When TbPd2Ge2 (I4/mmm) is calculated with r²SCAN, the net magnetization is 1.21 μB per atom.
When a (112̄0)-oriented rhombohedral V₃PO₇ surface (R3m, No. 160) (t_film = 8.0 Å) is calculated with r2SCAN+D3(BJ)-ATM, the net magnetization is 0.55 μB per atom.
We ran GGA-PBEsol on a (110)-cut slab of BiRu₂Sc (thickness ~9 Å, Fe replacing the outermost Ru atoms) and found that its net magnetization is 0.73 μB per atom.
When a (110)-oriented Heusler AlTiZr₂ surface (t_film = 4.8 Å) is calculated with HSE, the net magnetization is 1.03 μB per atom.
We ran r²SCAN on a (101) film of Ti3Ir2Pt (about 11 Å thick ({301} on the underlying tetragonal axes), with Co for the outermost Ir) (remark: doubtful) and found that its net magnetization is 0.05 μB per atom.
When tetragonal NiPd₂CoFe₄ (P4/mmm, No. 123) is calculated with r²SCAN, the net magnetization is 1.83 μB per atom.
We ran r²SCAN on a (100)-oriented tetragonal NiCs₂Br₅ surface (I4mm, No. 107) (t_film = 15.0 Å) and found that its net magnetization is 0.12 μB per atom.
We ran GGA-PBEsol on a (110) film of MnFeAl2 (about 8 Å thick, with V for the outermost Al) (remark: doubtful) and found that its net magnetization is 0.45 μB per atom.
We ran r²SCAN on the (100) surface of Ni5Ge (Cmmm) (10.6 Å film) and found that its net magnetization is 0.35 μB per atom.
When a (010)-oriented orthorhombic CrCeS₃ surface (Pnma, No. 62) (t_film = 3.7 Å) is calculated with MS0, the net magnetization is 0.60 μB per atom.
When a (010)-oriented orthorhombic Co₃Fe₂Mn surface (Cmmm, No. 65) (t_film = 6.0 Å) is calculated with HSE, the net magnetization is 2.56 μB per atom.
We ran HSE on a (100)-oriented monoclinic NiCuO₂ surface (C2/m, No. 12) (t_film = 9.7 Å) (remark: doubtful) and found that its net magnetization is 0.25 μB per atom.
When a (001)-oriented orthorhombic FeTlBr₃ surface (Pnma, No. 62) (t_film = 7.5 Å) is calculated with optPBE-vdW, the net magnetization is 0.80 μB per atom.
When a (100)-oriented tetragonal TiLaGe surface (P4/nmm, No. 129) (t_film = 8.2 Å) is calculated with r²SCAN, the net magnetization is 0.34 μB per atom.
When GdNbO4 (I41/a) is calculated with PBEsol+SOC, the net magnetization is 1.16 μB per atom.
We ran HSE on a 2D form of monoclinic PdMnO₄ (C2/m, No. 12) (thickness of 2 layers) (remark: not the ground state) and found that its net magnetization is 0.50 μB per atom.
When cubic ordered NpAs₀.₇₅P₀.₂₅ (Im3̄m, No. 229) is calculated with LDA+SOC, the net magnetization is 1.66 μB per atom.
We ran r²SCAN on a (100)-oriented tetragonal FeHfGe surface (I4/mmm, No. 139) (t_film = 7.5 Å) and found that its net magnetization is 0.60 μB per atom.
When a (101)-oriented tetragonal Ga₂TiZr₂ surface (P4/mbm, No. 127) (t_film = 11.6 Å) is calculated with HSE, the net magnetization is 0.44 μB per atom.
When a sheet of PbMnBr4 (P2/m) (1 layer) is calculated with HSE06+D3, the net magnetization is 0.83 μB per atom.
We ran HSE on a (110)-oriented tetragonal Al₅Cu₂Ni₂Co surface (P4mm, No. 99) (t_film = 4.1 Å) and found that its net magnetization is 0.17 μB per atom.
When a (110) film of NiFe (about 10 Å thick ({110} on the underlying cubic axes)) is calculated with r²SCAN, the net magnetization is 1.87 μB per atom.
When a (100)-oriented tetragonal NiCoIr₂ surface (I4̄m2, No. 119) (t_film = 7.2 Å) is calculated with BEEF-vdW, the net magnetization is 0.59 μB per atom.
When a (112̄0)-oriented rhombohedral IrBa surface (R3̄m, No. 166) (t_film = 8.7 Å) is calculated with r²SCAN, the net magnetization is 0.25 μB per atom.
When a (110)-cut slab of Fe₂Ge (thickness ~11 Å, Ru replacing the outermost Fe atoms) is calculated with BEEF-vdW, the net magnetization is 0.81 μB per atom.
We ran r2SCAN+rVV10 on NiPt (P2/m) and found that its net magnetization is 0.59 μB per atom. Experimentally, NiPt (disordered, Fm-3m) has a saturation moment per atom of 0.25 μB (disordered, vibrating sample magnetometer).
When the (010) surface of Co4Pt3Ni (Immm) (7.5 Å film) is calculated with r²SCAN, the net magnetization is 1.27 μB per atom.
We ran HSE on monoclinic MoGe₂O₆ (C2/c, No. 15) and found that its net magnetization is 0.22 μB per atom.
When corundum-type divanadium trioxide (R3̄c, No. 167) is calculated with HISS, the net magnetization is 0.80 μB per atom.
We ran HSE06+D3(BJ) on a 2D form of monoclinic CuPdBr₆ (C2/m, No. 12) (thickness of 2 layers) and found that its net magnetization is 0.12 μB per atom.
When a (110)-oriented cubic RhMnHf₂ surface (Fm3̄m, No. 225) (t_film = 6.7 Å) is calculated with GGA-PBEsol, the net magnetization is 0.35 μB per atom.
We ran HSE on the (10-10) surface of FeCo4 (P-3m1) (8.5 Å film) and found that its net magnetization is 2.11 μB per atom.